First-principles data

[r2SCAN meta-GGA] InGaAsSb in No. 25, [100] axis strained uniaxially by -1.5%: calculated energy band gap = 0.00 eV
[r2SCAN meta-GGA] K2PbSnBi2 in No. 156: atomic volume = 39.4 Å³ per atom
[rVV10] SiBiSe3 in No. 148 (remark: without LO-TO splitting): maximum zone-center phonon frequency (no LO-TO splitting) = 507 cm-1
[r2SCAN meta-GGA] YGaF6 in Fm-3m, -1% biaxial strain in the (001) plane: energy relative to the unstrained structure = 2.834 meV atom⁻¹, average in-plane stress (tensile positive) = -2.797 GPa
[HSE06 hybrid DFT] Al4AsSbBi2 in No. 10, at 2 GPa (remark: without LO-TO splitting): maximum zone-center phonon frequency (no LO-TO splitting) = 288 cm-1
[HSE06 hybrid DFT] Zr2Fe2Al in No. 71, [100] axis strained uniaxially by +1.5%: density of states within about 0.2 eV of the Fermi energy = 0.448 states/eV per atom, energy relative to the unstrained structure = 1.732 meV atom⁻¹, uniaxial stress (tension positive) = 2.371 GPa
[vdW-DF3-opt2] YScZn2 in Fm-3m: density of states within about 0.2 eV of the Fermi energy = 1.081 states/eV per atom, Fermi-surface average of vF = 2.750 10⁵ m/s
[DFT (PBEsol)] MgBeGeSiAs4 in I-4: bulk modulus = 68 GPa
[MACE-MPA-0 (machine-learned potential)] HfPt2B2 in No. 139: lowest zone-center optical phonon frequency (negative if imaginary) = 36.60 cm-1
[evGW0@PBEsol] Tl2In2BrCl5 in No. 1: calculated energy band gap = 3.23 eV
[HSE06 hybrid DFT] CsKHgTe in No. 216: atomic volume = 42.1 Å³ per atom
[PET-OMat-S (machine-learned potential)] KRhF6 in No. 148, at 20 GPa: lowest zone-center optical phonon frequency (negative if imaginary) = 191.3 cm-1
[MACE-MPA-0 (machine-learned potential)] La2InSn3Al4 in No. 38 (remark: without LO-TO splitting): maximum zone-center phonon frequency (no LO-TO splitting) = 245 cm-1
[DFT (PBEsol)] Cd3InGa2Sb3S3 in No. 8: atomic volume = 27.6 Å³ per atom
[DFT (PBEsol)] ScCdAu4 in No. 216: density of states within about 0.2 eV of the Fermi energy = 0.602 states/eV per atom, G_VRH = 29.48 GPa, VRH-averaged elastic modulus E = 82.40 GPa, second-order elastic constant C11 = 155.3 GPa, second-order elastic constant C12 = 123.8 GPa, second-order elastic constant C44 = 44.75 GPa
[r2SCAN meta-GGA] cadmium metastannate (CdSnO3) in No. 11, [010] axis strained uniaxially by -1.5%: lattice constant a = 5.854 Å, cell length b = 3.204 Å, unit cell dimension c = 8.373 Å, density ρ = 6.232 g/cm^3, mean NN distance = 2.057 Å, d_min(O–first shell) = 2.006 Å; vs measured: unstrained CdSnO3 (perovskite type, Pnma): density 7.615 g/cm³ (X-ray cell volume)
[r2SCAN meta-GGA] K2SrTa2O7 in No. 139, at 3 GPa: relative volume variation = -2.574 %
[r2SCAN meta-GGA] TiNiCuAl in F-43m, at 8 GPa: lattice constant a = 5.823 Å, density ρ = 6.632 g/cm^3, mean NN distance = 2.521 Å
[HSE06 hybrid DFT] HfNb2TaC4 in No. 25: formation enthalpy = -0.80 eV/atom
[Stillinger-Weber (force field)] Cd2ZnTe3 in No. 156: atomic volume = 31.9 Å³ per atom
[DFT (PBEsol)] γ-TiCu in P4/nmm, +3% biaxial strain in the (110) plane, other dimensions held (remark: without LO-TO splitting): maximum zone-center phonon frequency (no LO-TO splitting) = 284 cm-1
[revTPSS] gallium(II) oxide (GaO) in No. 71, at 8 GPa: atomic volume = 12.6 Å³ per atom
[DFT (PBEsol)] In2SnSb in R3m: formation enthalpy = 0.06 eV/atom
[DFT (PBEsol)] Na2AgAsO4 in No. 82: atomic volume = 14.0 Å³ per atom